First-principles data

At the r2SCAN+rVV10 level, SrLu2Hf4S12 [P-31m] shows a volumetric mass density of 5.51 g/cm3, a formation energy with respect to competing phases of 32 meV per atom and a cohesive energy per atom of 5.94 eV per atom.
According to r2SCAN, NaTa₉Bi₂ [P4/mmm] has a volumetric mass density of 14.12 g/cm3, a cohesive energy per atom of 6.47 eV per atom and a density of states at the Fermi level of 0.73 per eV per atom.
According to r2SCAN+rVV10, B1 BaS has a volumetric mass density of 4.30 g/cm3, a formation energy with respect to competing phases of -327 meV per atom and a cohesive energy per atom of 5.09 eV per atom. Experimentally, it has a density of 4.25 g/cm³ (cubic, 298 K) and a cohesive energy of 214.6 kcal/mol, or 4.653 eV per atom (rock salt).
According to r2SCAN, NiAs-type MoN [P6₃/mmc] has a volumetric mass density of 9.09 g/cm3, a cohesive energy per atom of 5.43 eV per atom and a density of states at the Fermi level of 0.854 per eV per atom. In experiments on MoN (hexagonal), the density is 9.2 g/cm³ (298 K).
At the r2SCAN+rVV10 level, Ba₂LaTh₂Sb₃S₂ [I4/mmm] shows a volumetric mass density of 6.70 g/cm3, a formation energy with respect to competing phases of 34 meV per atom, a cohesive energy per atom of 5.29 eV per atom and a density of states at the Fermi level of 0.39 per eV per atom.
According to HSE06, Ca₆NiCu₅As₆ [P-62m] has a volumetric mass density of 4.93 g/cm3.
According to optB86b-vdW, Zr2TeI2 [R-3m] has a volumetric mass density of 6.72 g/cm3.
At the r2SCAN+rVV10 level, Sn₃Te₄ [R-3m] shows a volumetric mass density of 6.47 g/cm3, a formation energy with respect to competing phases of -1 meV per atom, a cohesive energy per atom of 3.17 eV per atom and a density of states at the Fermi level of 0.48 per eV per atom.